DFT results

baddeleyite-type hafnia, scandium-on-hafnium substitution complexed with a nitrogen-on-oxygen substitution, lowest-energy configuration for each charge state
functional: DFT-r2SCAN
remark: not checked against measurements
relaxation volume of the defect with charge +1, electron chemical potential at the VBM: 2.1 Å^3
Ω_rel for q = +1 with EF at the conduction-band minimum: 3.0 Å^3

4H-SiC in P63mc, vanadium (V, which isn't a vacancy) on Si's site, in its lowest form at each charge
functional: DFT-HSE06
remark: not checked against measurements
relaxation volume in charge state 0: 3.7 Å^3
dE_f/dε for biaxial strain in the (001) plane, tension positive, q = 0: -120 meV/%
rate of change of the formation energy with uniaxial-stress tensile strain along [100], q = 0, lowest value over orientations: -54 meV/%
strain derivative of the defect formation energy for uniaxial stress along [100] (tensile strain positive), charge state 0, maximum over defect orientations: -35 meV/%

gallium arsenide, missing arsenic atom complexed with a zinc-on-gallium substitution, lowest-energy configuration for each charge state
functional: DFT-r2SCAN
relaxation volume of the defect with charge +2, electron chemical potential at the VBM: 19.8 Å^3
Ω_rel for q = +2 with EF at the conduction-band minimum: 55.2 Å^3
∂E^f/∂ε_biax, (001) plane, tensile ε > 0, q = +2, EF = VBM: -102 meV/%
strain derivative of the defect formation energy for uniaxial stress along [110] (tensile strain positive), charge state +2, EF at the VBM, minimum over defect orientations: -60 meV/%
upper limit over orientations of the formation energy vs. tensile strain slope, uniaxial stress along [110], charge +2, Fermi energy at the valence band edge: -41 meV/%

beta-silicon nitride, oxygen interstitial complexed with a hafnium-on-silicon substitution, lowest-energy configuration for each charge state
functional: DFT-r2SCAN
remark: not checked against measurements
relaxation volume of the defect with charge -2, electron chemical potential at the VBM: 15.0 Å^3
Ω_rel for q = -2 with EF at the conduction-band minimum: 10.4 Å^3
∂E^f/∂ε_biax, (001) plane, tensile ε > 0, q = -2, EF = VBM: -352 meV/%
strain derivative of the defect formation energy for uniaxial stress along [100] (tensile strain positive), charge state -2, EF at the VBM, minimum over defect orientations: -223 meV/%
upper limit over orientations of the formation energy vs. tensile strain slope, uniaxial stress along [100], charge -2, Fermi energy at the valence band edge: 8 meV/%

α-aluminum oxide in R-3c, No. 167, native oxygen interstitial complexed with a germanium-on-aluminum substitution, lowest-energy configuration for each charge state
functional: DFT-r2SCAN
remark: the pair may not be bound; not checked against measurements
relaxation volume of the defect with charge +1, electron chemical potential at the VBM: 9.8 Å^3
Ω_rel for q = +1 with EF at the conduction-band minimum: 17.7 Å^3
∂E^f/∂ε_biax, (001) plane, tensile ε > 0, q = +1, EF = VBM: -183 meV/%
strain derivative of the defect formation energy for uniaxial stress along [100] (tensile strain positive), charge state +1, EF at the VBM, minimum over defect orientations: -83 meV/%
upper limit over orientations of the formation energy vs. tensile strain slope, uniaxial stress along [100], charge +1, Fermi energy at the valence band edge: -28 meV/%

ZrSiO4 in I41/amd, F on O's site next to a vacancy of O, in the lowest form on its migration path
functional: DFT-r2SCAN
remark: a rival form or path lies close; not checked against measurements
relaxation volume of the defect with charge +1, electron chemical potential at the VBM: -2.7 Å^3
Ω_rel for q = +1 with EF at the conduction-band minimum: 1.8 Å^3

molybdenum phosphide in P-6m2, No. 187, one B atom captured by the Mo monovacancy, B coordination: 3 P + 3 Mo
functional: DFT-r2SCAN
remark: rough, from a coarse k-mesh
defect relaxation volume: 0.7 Å^3

ScAl in Pm-3m, No. 221, sulfur diffusing interstitially, highest saddle point for 3D diffusion, S coordinated by 3 Al and 2 Sc, host Al displaced from lattice sites
functional: DFT-r2SCAN
remark: rough, from a coarse k-mesh
defect relaxation volume: 24.4 Å^3

silicon, selenium-vacancy complex, lowest-energy configuration for each charge state
functional: DFT-r2SCAN
remark: the spin is unsure
relaxation volume in charge state 0: -9.5 Å^3
dE_f/dε for biaxial strain in the (001) plane, tension positive, q = 0: 72 meV/%
rate of change of the formation energy with uniaxial-stress tensile strain along [110], q = 0, lowest value over orientations: 2 meV/%
strain derivative of the defect formation energy for uniaxial stress along [110] (tensile strain positive), charge state 0, maximum over defect orientations: 66 meV/%

zirconium diboride in P6/mmm, No. 191, oxygen interstitial, competing low-energy geometry, O–B coordination number 1, d(O–nearest ideal B site) = 1.29 Å
functional: DFT-r2SCAN
remark: rough, from a coarse k-mesh
defect relaxation volume: 11.2 Å^3

hexagonal lanthana, missing oxygen atom complexed with a fluorine-on-oxygen substitution, lowest-energy configuration for each charge state
functional: DFT-HSE06
remark: the spin is unsure; not checked against measurements
relaxation volume of the defect with charge -2, electron chemical potential at the VBM: 10.2 Å^3
Ω_rel for q = -2 with EF at the conduction-band minimum: 8.6 Å^3

aluminum nitride, zirconium-on-aluminum substitution complexed with a scandium-on-aluminum substitution, lowest-energy configuration for each charge state
functional: DFT-r2SCAN
remark: not checked against measurements
relaxation volume of the defect with charge -1, electron chemical potential at the VBM: 17.6 Å^3
Ω_rel for q = -1 with EF at the conduction-band minimum: 10.9 Å^3
∂E^f/∂ε_biax, (001) plane, tensile ε > 0, q = -1, EF = VBM: -612 meV/%
strain derivative of the defect formation energy for uniaxial stress along [100] (tensile strain positive), charge state -1, EF at the VBM, minimum over defect orientations: -222 meV/%
upper limit over orientations of the formation energy vs. tensile strain slope, uniaxial stress along [100], charge -1, Fermi energy at the valence band edge: -217 meV/%

low quartz (silica), fluorine interstitial complexed with a sulfur-on-oxygen substitution, lowest-energy configuration for each charge state
functional: DFT-HSE06
remark: not checked against measurements
relaxation volume in charge state 0: 40.3 Å^3

gallium nitride, zinc-on-gallium substitution complexed with a cadmium-on-gallium substitution, lowest-energy configuration for each charge state
functional: DD-r2SCAN
remark: the pair may not be bound; not checked against measurements
relaxation volume of the defect with charge -2, electron chemical potential at the VBM: 11.1 Å^3
Ω_rel for q = -2 with EF at the conduction-band minimum: -0.9 Å^3
∂E^f/∂ε_biax, (001) plane, tensile ε > 0, q = -2, EF = VBM: -174 meV/%
strain derivative of the defect formation energy for uniaxial stress along [100] (tensile strain positive), charge state -2, EF at the VBM, minimum over defect orientations: -60 meV/%
upper limit over orientations of the formation energy vs. tensile strain slope, uniaxial stress along [100], charge -2, Fermi energy at the valence band edge: -57 meV/%

cassiterite (tin dioxide), antimony-on-tin substitution complexed with a gallium-on-tin substitution, lowest-energy configuration for each charge state
functional: DFT-HSE06
remark: not checked against measurements
relaxation volume of the defect with charge +1, electron chemical potential at the VBM: -6.1 Å^3
Ω_rel for q = +1 with EF at the conduction-band minimum: 2.7 Å^3

HZO in Pc, No. 7, missing oxygen atom complexed with a tungsten-on-hafnium substitution, ordered phase of the alloy, minimum-energy defect configuration at each q
functional: DFT-r2SCAN
remark: not checked against measurements
relaxation volume of the defect with charge +4, electron chemical potential at the VBM: 0.9 Å^3
Ω_rel for q = +4 with EF at the conduction-band minimum: 9.2 Å^3
∂E^f/∂ε_biax, (001) plane, tensile ε > 0, q = +4, EF = VBM: -117 meV/%
rate of change of formation energy with axial tensile strain, stress applied along [100] only, charge +4, electron chemical potential at the valence band maximum: -113 meV/%